Computed values

Li3PdH4 [P-6m2] by PBEsol -> magnetic moment per atom 0.00 Bohr magnetons per atom